B₂Ga₂P₃Sb in #160 by PET-OMAD-S (machine-learned potential) => bulk modulus 97 GPa
TaNi in P4/nmm by HSE06 => bulk modulus 229 GPa
La₂NaO₂S₄Ta in #1 by PBEsol => bulk modulus 46 GPa
YAgTiS4 in Imma by PET-OMAD-S+D3(BJ) (machine-learned potential) => bulk modulus 78 GPa
Al₃As₈Ga₄In in #160 by PBEsol => bulk modulus 68 GPa
CdZnHg2SeTe3 in Cm by PBEsol => bulk modulus 45 GPa
Cu₆MoNb in #123 by PBEsol => bulk modulus 192 GPa
Nb4Rh4Ga2BiSb in I-4 by HSEsol => bulk modulus 188 GPa
CuIn3P2S2 in P-4m2 by HSE06 => bulk modulus 68 GPa
Br₆NaRh in #148 by PBEsol => bulk modulus 21 GPa
AgAl₆IrNi₂Pt₂ in #107 by PBEsol => bulk modulus 182 GPa
AgGa₂NaS₄ in #82 by MACE-MPA-0+D3(BJ) (machine-learned potential) => bulk modulus 51 GPa